tetragonal TlScF4 in P4/mmm, tetragonal was studied in PET-MAD-S 1.6 (machine-learned potential), where its formation energy equals -3.5 eV per atom.
Within GGA-PBE, cubic NbW in Pm-3m, cubic is found to have a formation energy of 0.0 eV per atom.
orthorhombic W2MoO9 in Cmmm, orthorhombic was studied in GGA-PBE, where its formation energy equals -2.0 eV per atom.
Within PET-OMAD-S (machine-learned potential), trigonal Ge5Si3 in P3m1, trigonal is found to have a formation energy of 0.0 eV per atom.
TaMoCSi in R3m was studied in LDA (remark: doubtful: it includes the strain energy of another functional's geometry), where its formation energy equals -0.3 eV per atom.
trigonal Sn2Si4C3Ge3 in P3m1, trigonal was studied in LDA, where its formation energy equals 0.4 eV per atom.
anti-Ruddlesden-Popper Sr4Sb2O was studied in r²SCAN+rVV10 (remark: doubtful: it includes the strain energy of another functional's geometry), where its formation energy equals -1.8 eV per atom.
cubic HgPb2TeO6 in Fm-3m, cubic was studied in GGA-PBE, where its formation energy equals -0.8 eV per atom.
Within GGA-PBEsol, monoclinic La2Ta2O9 in C2/m, monoclinic is found to have a formation energy of -2.9 eV per atom.
B1 hafnium(III) nitride was studied in PET-MAD-S 1.6 (machine-learned potential), where its formation energy equals -1.9 eV per atom. When it is measured, the formation enthalpy is -88.2 kcal/mol (B1, 298 K).
Within GGA-PBE, rhombohedral Sc2CaZrO6 in R3, rhombohedral is found to have a formation energy of -3.4 eV per atom.
orthorhombic GdCuZn in Imm2, orthorhombic was studied in GGA-PBE, where its formation energy equals -0.3 eV per atom.
Within PET-OMat-S (machine-learned potential), orthorhombic Pb2SnS2Te in Imm2, orthorhombic is found to have a formation energy of -0.4 eV per atom.
Within GGA-PBE, rhombohedral Y3ScO6 in R3, rhombohedral is found to have a formation energy of -3.5 eV per atom.
Within PET-MAD-S 1.6 (machine-learned potential), trigonal CdBe2N2 in P-3m1, trigonal is found to have a formation energy of -0.6 eV per atom.
Within MS2, hexagonal SiGe in P63/mmc, hexagonal is found to have a formation energy of 0.5 eV per atom.
Hf3ZrO8 in P1 was studied in MS2 (remark: doubtful: it includes the strain energy of another functional's geometry), where its formation energy equals -3.7 eV per atom.
SnSiO4 in Cmmm was studied in revPBE (remark: doubtful: it includes the strain energy of another functional's geometry), where its formation energy equals -1.8 eV per atom.
Within r²SCAN, tetragonal SnGeO4 in P-421m, tetragonal is found to have a formation energy of -1.8 eV per atom.
Within GGA-PBE, tetragonal lead zirconate titanate 50/50 in P4/mmm, tetragonal is found to have a formation energy of -2.3 eV per atom.
Within PET-OMat-S (machine-learned potential), Sn3SSeTe in C2 (C2 order with 71% unlike pairs) is found to have a formation energy of -0.4 eV per atom.
ZrTaVSi6 in P2 was studied in RPBE (remark: doubtful: it includes the strain energy of another functional's geometry), where its formation energy equals -0.4 eV per atom.
Within GGA-PBE, an ultrathin sheet of Sc4O3Se3 is found to have a formation energy of -2.4 eV per atom.
Within PBE+U, orthorhombic Ir3NiO6 in Cmmm, orthorhombic is found to have a formation energy of -1.0 eV per atom.